Computed values

Within PBEsol on r2SCAN geometries, Zn diffusing by the vacancy mechanism in orthorhombic TiSi2 (titanium disilicide) (Cmcm, orthorhombic) (substituting for Si, with an Si vacancy partner, cell setting a < c < b, rich conditions bounded by the elemental phases or by spontaneous vacancy formation, other compounds neglected) (remark: the same calculation in r2SCAN missed its lab check; diffusion in real samples may be far faster) is found to have a Q with thermal equilibrium vacancies (Ti-rich limit) of 0.95 eV and a Q with thermal equilibrium vacancies (Si-rich limit) of 1.96 eV.
Na migration by the vacancy mechanism in Zr (P63/mmc) (on Zr's site, paired with a vacancy of Zr) was studied in r²SCAN (remark: this method missed its lab check on differences between solutes), where its activation energy of diffusion with equilibrium vacancies equals 2.85 eV and its diffusion activation energy at constant vacancy concentration equals 0.56 eV.
W diffusing by the vacancy mechanism in hexagonal MoP (molybdenum phosphide) (P-6m2, hexagonal) (substitutional on the Mo site, paired with a Mo vacancy, chemical potentials limited by the elemental phases or spontaneous vacancy formation, competing compounds neglected) was studied in r²SCAN (remark: this method missed its lab check; a structure wasn't relaxed in its final electronic state; diffusion in real samples may be far faster), where its Q with thermal equilibrium vacancies (Mo-rich limit) equals 6.62 eV and its Q with thermal equilibrium vacancies (P-rich limit) equals 5.21 eV.
Within RPBE on r2SCAN geometries, Ag diffusing by the vacancy mechanism in hexagonal MoC (molybdenum monocarbide) (P-6m2, hexagonal) (substitutional on the C site, paired with a C vacancy, chemical potentials limited by the elemental phases or spontaneous vacancy formation, competing compounds neglected) (remark: the same calculation in r2SCAN missed its lab check; an upper bound; diffusion in real samples may be far faster) is found to have a Q with thermal equilibrium vacancies (Mo-rich limit) of 3.47 eV and a Q with thermal equilibrium vacancies (C-rich limit) of 3.83 eV.